Calculated properties

DFT (r2SCAN) gives the (0001) surface of Zr5CuSn3 (P63/mcm) (ending in half a plane of Zr2Cu over Zr3Sn3) a surface energy of 1.59 J/m². r2SCAN+U predicts that Cs2K4Fe2O5(11-1) (#12) (terminated by Cs over K) has a surface energy of 0.28 J/m². DFT (r2SCAN) gives double perovskite Ba2ZnMoO6(110) (terminated by 2 O over Ba2ZnMoO2) a surface energy of 0.91 J/m². r2SCAN+U gives BaAg2MnV2O8(0001) (#147) (terminated by half a plane of Ba over O) a surface energy of 0.62 J/m². DFT (r2SCAN) gives PdAsSe(210) (#198) (terminated by As over As and 2 Pd) a surface energy of 0.75 J/m². r2SCAN+U gives MnNbF6(011) (#2) (terminated by half a plane of F over 2 F and MnNb) a surface energy of 0.27 J/m². DFT (r2SCAN) predicts that SrLa2RhO6(010) (#14) (terminated by O over O and LaO) has a surface energy of 0.99 J/m². DFT (r2SCAN) predicts that ThCr2Si2-type TbIr2Si2(103) (terminated by Ir over Si) has a surface energy of 1.88 J/m². DFT (r2SCAN) predicts that TmNiGa2(010) (#63) (terminated by Tm over 2 Ga) has a surface energy of 1.40 J/m². DFT (r2SCAN) predicts that the (112) surface of TiSn4O10 (P-1) (ending in 5 O over Ti2Sn8O10) has a surface energy of 1.14 J/m². r2SCAN+rVV10 predicts that In4GeSb2Te(001) (#121) (terminated by half a plane of Sb over 2 In) has a surface energy of 0.69 J/m². DFT (r2SCAN) predicts that CaSeO3(10-1) (#14) (terminated by O over O and CaO) has a surface energy of 0.44 J/m². DFT (r2SCAN) gives a (001) slab of laurionite (Pb(OH)Cl) (terminated by Cl over H) a surface energy of 0.21 J/m². DFT (r2SCAN) predicts that the (01-15) surface of rhombohedral K2Sn2O3 (R-3m) (ending in half a plane of KO over Sn) has a surface energy of 0.47 J/m². DFT (r2SCAN) predicts that Ta11Ru(100) (#71) (terminated by Ta11Ru over Ta11Ru) has a surface energy of 2.65 J/m². r2SCAN+rVV10 predicts that BiSbTe3(10-2) (#11) (terminated by Te over BiTe, Sb and Te) has a surface energy of 0.34 J/m². DFT (r2SCAN) gives the (001) surface of Y2BiWO8 (Cmmm) (ending in half a plane of BiO2 over Y) a surface energy of 0.76 J/m². r2SCAN+U gives K2NiF4-type La2NiO4(103) (terminated by half a plane of O over O and La) a surface energy of 1.10 J/m². DFT (r2SCAN) gives CoNi3(001) (#47) (terminated by half a plane of Ni over Ni and Co) a surface energy of 2.54 J/m². DFT (r2SCAN) gives the (001) surface of tetragonal scheelite BiVO4 (I41/a) (ending in 2 O over BiV) a surface energy of 0.49 J/m². DFT (r2SCAN) predicts that BaCuSi(100) (#198) (terminated by Si over Ba) has a surface energy of 0.79 J/m². DFT (r2SCAN) gives MgHfRhIr(100) (#216) (terminated by half a plane of MgHf over RhIr) a surface energy of 2.68 J/m². r2SCAN+rVV10 gives β-V2O5(102) (terminated by O over V, O, O, O, 2 O, 2 V, 2 O, V and O) a surface energy of 0.43 J/m². DFT (r2SCAN) gives TbNiGa(001) (#62) (terminated by Ga over Ni) a surface energy of 1.64 J/m².